Computed values

r2SCAN, from the optical spectrum gives Ba1 La1 Mo1 O6 V1 (F-43m) an intraband plasma frequency of 2.68 eV.

r2SCAN, from the optical spectrum gives Ca1 Pt4 Sn12 (Im-3) an intraband plasma frequency of 3.19 eV.

r2SCAN, from the optical spectrum predicts that H24 Ni7 Sr8 (I4/mmm) has an intraband plasma frequency of 3.35 eV.

r2SCAN, from the optical spectrum predicts that Ca3 In1 O4 (Pm-3m) has an intraband plasma frequency of 3.24 eV.

r2SCAN, from the optical spectrum predicts that K4NaAlP2 (Ibam) has an intraband plasma frequency of 2.10 eV.

r2SCAN, from the optical spectrum gives Ir6 Ru1 V1 (Fm-3m) an intraband plasma frequency of 7.50 eV.

r2SCAN, from the optical spectrum predicts that Hg1 Mg2 (I4/mmm) has an intraband plasma frequency of 6.84 eV.

r2SCAN, from the optical spectrum gives Al3 C3 Hf1 (P6_3/mmc) an intraband plasma frequency of 4.47 eV.

r2SCAN, from the optical spectrum predicts that Ba7 Bi8 O24 (I-4) has an intraband plasma frequency of 2.50 eV.

r2SCAN, from the optical spectrum gives As1 Se2 (P-3m1) an intraband plasma frequency of 4.40 eV.

r2SCAN, from the optical spectrum predicts that N5 Nb4 (I4/m) has an intraband plasma frequency of 5.04 eV.

PBEsol, from the optical spectrum predicts that Na1 S4 Sc3 (R-3m) (wavelength: 633, thickness: 10) has an intraband plasma frequency of 3.25 eV.

r2SCAN+rVV10, from the optical spectrum predicts that S1 Sb2 Sc3 (P-3m1) has an intraband plasma frequency of 3.27 eV.

r2SCAN, from the optical spectrum predicts that Mg3Sn (Pm-3m) has an intraband plasma frequency of 6.91 eV.

r2SCAN, from the optical spectrum gives Ba3 O2 Rb1 (Cmcm) an intraband plasma frequency of 1.48 eV.

r2SCAN, from the optical spectrum gives Pr2Sc3S6 (C2/m) an intraband plasma frequency of 4.19 eV.